{"compound": "AgPb2Br5", "space_group": "#15", "method": "r2SCAN", "shortest Pb nearest-neighbour distance [Å]": 2.948, "d_max from Pb to its first coordination shell [Å]": 3.570}
{"compound": "PbHfO3", "space_group": "R3m", "system": "at 5 GPa", "method": "HSE06", "remark": "doubtful: two programs disagree under PBEsol", "shortest Pb nearest-neighbour distance [Å]": 2.439, "d_max from Pb to its first coordination shell [Å]": 2.439}
{"compound": "Sr2CaPbTe4", "space_group": "#10", "method": "r2SCAN", "shortest Pb nearest-neighbour distance [Å]": 3.275, "d_max from Pb to its first coordination shell [Å]": 3.276}
{"compound": "Pb2Sn2Se2STe", "space_group": "#8", "method": "HSE06", "shortest Pb nearest-neighbour distance [Å]": 2.926, "d_max from Pb to its first coordination shell [Å]": 3.334}